r²SCAN, averaged at 300 K, over all directions predicts that LiCuAl$_2$S$_4$ (No. 82) has a mean hole mass of 5.86 mₑ. r²SCAN+rVV10, averaged at 300 K gives scandium orthotantalate (No. 14) a mean hole mass of 2.29 mₑ. r²SCAN+rVV10, without spin-orbit coupling, averaged at 300 K, over all directions predicts that Cs$_2$Rb$_3$Na$_2$Ag$_8$V$_5$O$_{20}$ (No. 23) has a mean hole mass of 2.19 mₑ. r²SCAN+rVV10, averaged at 300 K predicts that AlGeO$_2$(AsO$_4$) (No. 1) has a mean hole mass of 6.70 mₑ.